Computed values

- an extra Mn atom in amorphous Si3N4, charge +3, mean over cells' lowest sites: r²SCAN (remark: a learned potential made the glass; charge or spin leaves the guest in some cells; the guest binds to a flaw of the glass in some cells) Bader charge of Mn 1.54 e, N↑ − N↓ 4 μB
- clean Si(100)-p(2×2) surface with asymmetric dimers, N atom (in C12H29N3Ta; bonded to 2 C and Ta; one of 2 alike) of reacted Ta(NtBu)(NEt2)3 (split into C12H29N3Ta (on Si) and C4H10N (on Si)), adsorbate coverage of 0.42 per nm²: r2SCAN+rVV10 (remark: other products may be lower) shortest N–C bond 1.46 angstrom, largest bonded N–C distance 1.48 angstrom, d(N–Ta) 1.97 angstrom, height h above the top non-H atom of the adsorbate-free slab 2.6 angstrom
- trigonal LiNbO3, vanadium replacing Nb: r²SCAN number of unpaired electrons in the -3 charge state 3, μ_V in the PAW sphere at defect charge state q = +3 -0.04 μB, μ_V in the PAW sphere at defect charge state q = -1 0.93 μB, μ_V in the PAW sphere at defect charge state q = -2 1.69 μB, μ_V in the PAW sphere at defect charge state q = -3 2.05 μB
- Cl transfer to the surface (SiH3Cl* → SiH3* + Cl*) on the Si-terminated (112) slab of tetragonal MoSi2 with a preadsorbed F layer of 16.9 atoms nm⁻², slab cell with a surface area of 1.24 nm²: harmonic transition-state theory on rev-vdW-DF2 (remark: this method missed its lab check on clean surfaces' barriers; the surface itself rearranges; the layer rearranges into a higher form than its reference, and a lower one may exist; the layer has a lower arrangement that the search missed; may include a further rebuilding of the surface) log10(k_rev/s⁻¹) at 300 °C, per site at unit coverages -0.4
- near-interface V_Al in a pseudomorphic Al0.5Ga0.5N/GaN(0001) heterostructure, distance 4.1 Å into the Al0.5Ga0.5N from interface 1, Ga-face GaN(0001) against Al0.5Ga0.5N, site coordinated by 4 N: HISS (remark: one site in one model; a broken-symmetry spin state; the same calculation in HSE06 missed its lab check) disproportionation energy U_eff for 2 D^q → D^(q+1) + D^(q−1), q = 0 0.24 eV
- bare Cu(111), N atom (bonded to 2 C and Sb, and to Cu of the surface; one of 2 alike) of intact adsorbed Sb(NMe2)3, coverage 1.14 per nm²: r2SCAN ΔSCF on r2SCAN+rVV10 geometries (remark: its lab check passed, but had no case like this) N 1s core-level binding energy relative to EF (calibrated against one experimental peak) 397.42 eV
- OZn, S replacing O next to N replacing O (SO–NO), charge +2, C1 symmetry, local vibrational mode: the 3rd highest of 4, mainly a stretch of Zn-S, in a phonon gap: r²SCAN (remark: its lab check passed, but had no case like this) ω_harm 315 cm⁻¹, harmonic vibrational frequency with the defect's ¹⁴N replaced by ¹⁵N 314 cm⁻¹, harmonic LVM frequency with the defect's S as S-34 instead of S-32 309 cm⁻¹
- Si dangling bond (backed by three Si) with B in place of the Si near the interface of SiO2 on Si0.75Ge0.25(001) strained to Si, 0.8 Å from interface 2 on the Si0.75Ge0.25 side: r²SCAN (remark: one site in one model; not checked against measurements) passivation reaction energy (negative if exothermic) exchanging atoms with α-rhombohedral B and Si (Fermi level at mid-gap of Si0.75Ge0.25) 0.79 eV
- gas-phase protolysis Si(CH3)4 + CH3C(O)OH → Si(CH3)3(OC(CH3)(O)) + CH4: PW6B95-D3(BJ)//ωB97X-D3(BJ) (remark: the same calculation in ωB97M-V missed its lab check on activation energies) enthalpy of activation at 298 K (singlet pathway, from separated reactants) 164.1 kJ mol⁻¹
- antipolar orthorhombic (Pbca) HfO2 with Li on 6.25% of the cation sites and compensating vacancies on 4.69% of the O sites, stress-free, one quasi-random Hf30Li2O61 cell: r2SCAN+rVV10 ECN of Li 4.4, average bond distance of Li to its bonded neighbors 2.075 angstrom, ECN of Hf 6.6, average bond distance of Hf to its bonded neighbors 2.121 angstrom, ECN of O 3.4, average bond distance of O to its bonded neighbors 2.119 angstrom
- an O vacancy in amorphous In-Ga-Zn oxide (In:Ga:Zn = 3:1:2), 168-atom sample no. 7: HISS + transition-state theory with r2SCAN prefactors (remark: a learned potential made the glass; not checked against measurements) common logarithm of the defect's diffusion coefficient in cm² s⁻¹, charge state +2, 100 °C -26.9
- amorphous gallium zinc oxide with an atomic Ga:Zn ratio of 2:1, 12 non-hydroxyl O atoms (those within 4 Å of the defect) at interstitial H (charge -1; as a hydroxyl; nearest metals Ga at 2.4 Å, Ga at 2.6 Å, Ga at 2.8 Å, Ga at 2.9 Å and Ga at 3.1 Å): r²SCAN (remark: not checked against measurements; a learned potential made the glass; metals trap two of the electrons; without the cell's charged background, about 0.2 eV higher per unit of positive charge) average initial-state O 1s BE shift vs. the same atoms in the defect-free cell -0.04 eV
- I-covered Au(100) at a coverage of 5.9 I atoms/nm², starting from the clean surface, reaction HI(g) → I(surface) + 1/2 H2(g), 1.34 nm² slab cell: r2SCAN+rVV10 (remark: this method missed its lab check) mean reaction energy between zero coverage and this coverage -1.40 eV
- gaseous MgCl(SMe), name: chloro(methanethiolato)magnesium: binary-encounter-Bethe (BEB) theory on G0W0 levels//ωB97X-D3(BJ) (remark: not checked against measurements) electron-impact total ionization cross section (TICS) at 10 eV 0.177 Å², electron-impact total ionization cross section (TICS) at 12 eV 1.03 Å², electron-impact total ionization cross section (TICS) at 15 eV 3.15 Å², electron-impact total ionization cross section (TICS) at 20 eV 6.54 Å², electron-impact total ionization cross section (TICS) at 30 eV 10.7 Å², electron-impact total ionization cross section (TICS) at 50 eV 13.4 Å²
- clean AlN(10-10) surface, ordered monolayer of the carboxylic acid C7HF5O2 (R-COOH → RCOO* + H*, R = pentafluorophenyl, H* on a surface anion), surface density 4.32 molecules per nm², 2 in each cell: r2SCAN+rVV10 on rev-vdW-DF2 geometries (remark: this kind of calculation missed its lab check; such changes were mostly too negative) work function shift ΔΦ on coating (vacuum-level step, excluding band bending) 0.37 eV
- the reaction Ni(Cp)* → Ni* + (Cp)* on Al-terminated NiAl(100): harmonic transition-state theory on optB88-vdW//rev-vdW-DF2 (remark: the same calculation in rev-vdW-DF2 missed its lab check on barriers; a much lower path may exist; the saddle is mainly another motion than the bond's breaking) log10 k_fwd (s⁻¹) at 200 °C 3.3, log10 k_fwd (s⁻¹) at 300 °C 4.9, log10 k_fwd (s⁻¹) at 400 °C 6.0, log10(k_rev/s⁻¹) at 300 °C, per site at unit coverages 4.0
- AlSb (F-43m), antimony on the aluminum sublattice at the Al-core 30° Shockley partial dislocation, Burgers vector 1/6⟨112⟩, line along ⟨110⟩, glide plane (111), core structure: glide set, with its core atoms paired along the line, one defect per 17.5 Å of line: r²SCAN (remark: this method missed its lab check in Si) defect–dislocation interaction energy at defect charge q = 0, with attraction counted as positive 0.83 eV
- amorphous indium zinc oxide with an atomic In:Zn ratio of 5:1, hydroxyl's O at interstitial H (charge +1): r2SCAN with a full core hole (remark: such values missed their lab check; a learned potential made the glass; some sites include a lasting rearrangement of the glass) 28-site mean of the normalised first moment M1/M0 of the O K-edge XAS (528–548 eV integration window, 1 eV broadening, calibrated against the measured ZnO peak) 539.21 eV, spectral centre of mass of the O K-edge absorption (528 to 548 eV, 1 eV smearing, calibrated using the measured peak of ZnO, minimum among 28 sites) 538.74 eV, highest O K-edge XAS centroid among 28 sites (528–548 eV window, 1 eV broadening, aligned to the experimental peak of ZnO) 539.56 eV, 1σ width of the distribution of O K-edge spectral centroids over 28 absorbing sites 0.21 eV, site-averaged O K-edge NEXAFS centroid for the 6 atoms with a first coordination shell of 2 In and 1 Zn (528–548 eV window, 1 eV broadening, calibrated to the experimental peak position of ZnO) 539.20 eV, O K-edge XAS centroid (528–548 eV, 1 eV broadening, calibrated to the measured ZnO peak, averaged over the 17 O sites bonded to 3 In) 539.20 eV
- polar o-HfO2 with 6.25% of the cations replaced by Sc and 1.56% of the O sites left vacant as compensation, (111) film, -1% biaxial strain, Hf30Sc2O63 SQS cell, homogeneous polarization switching via the tetragonal phase: HSE06 on r2SCAN+rVV10 geometries (remark: not checked against measurements) polarization reversal barrier 58.3 meV per formula unit
- AlCu3 (Pmmn), freestanding 0.42 nm (100) film, 2-layer slab (a shorter than b), T = 300 K, transport along [010]: r²SCAN (remark: not checked against measurements) ballistic conductance divided by width (Gb/W) 6.34 G₀/nm, ballistic conductance normalised to cross-sectional area 1.17 ×10¹⁵ S/m², area-normalized ballistic conductance relative to bulk 1.25, σ/σ_bulk (same constant τ) 1.15
- surface-hydroxylated m-ZrO2(-111) (4.5 OH_br/nm²), C atom (bonded to 3 H and C) of intact adsorbed EtI, adsorbate coverage of 0.75 per nm²: r2SCAN ΔSCF on r2SCAN+rVV10 geometries (remark: its lab check passed, but had no case like this) C 1s binding energy (referenced to the vacuum level of the adsorbate-free surface, calibrated to one measured line) 290.27 eV
- AlN in the NaCl (B1) structure containing 4.17% zinc and 4.17% tin on the metal sites, zero stress, one Al44Zn2Sn2N48 special quasirandom structure (SQS): r2SCAN+rVV10 unit-cell volume per cation site 16.93 Å3
- an extra Ni atom in amorphous Ga2O3, charge +2, mean over cells: HSE06 on r2SCAN geometries (remark: not checked against measurements; a learned potential made the glass) migration energy barrier to a distance of 10 Å, referenced to the lowest site 2.60 eV
- β-Si3N4(10-10) termination carrying 4.5 NH2 + 4.5 NH per nm², surface N atom (bonded to 2 H and Si, and to Ga of the adsorbate; donating 2 H bonds to N; 0.1 Å above the adsorbate-free surface's top heavy atom) beside intact adsorbed GaMe3, adsorbate coverage of 0.76 per nm²: r2SCAN on r2SCAN+rVV10 geometries Bader atomic charge q(N) in the electronic ground state -1.68 e, atoms-in-molecules (AIM) charge on N with the core vacancy present and its charge counted -1.50 e